DFT results

gaseous Cu(CO)3⁺, singlet, cation of: tricarbonylcopper by ωB97X-D3(BJ) -> central atom–ligand distance d(Cu–C) 1.976 Å, ∠C–Cu–C 120 deg
gaseous Cu(C2H4)⁺, singlet, cation of: (ethylene)copper by ωB97X-D3(BJ) -> central atom–ligand distance d(Cu–C) 2.129 Å
gaseous CuEt by PBE0-D3(BJ) -> d(Cu-C), centre to ligand 1.891 Å, IAO charge on the central Cu 0.29 e, q_Bader(Cu), central atom 0.21 e
gas-phase silylation Cu(P(CH3)3)Cp + SiH4 → Cu(P(CH3)3)(SiH3) + CpH by ωB97X-D3(BJ) -> length of the reacting Cu–C bond in the first reactant 2.22 Å, Mayer's bond order for the reacting copper-carbon bond in the first-listed reactant 1.34, atomic charge of Cu in the first reactant from Hirshfeld population analysis 0.28 e, R_H–Si (reacting bond in reactant 2) 1.48 Å, Mayer bond order (MBO) of the reactive H–Si bond in the second reactant 0.96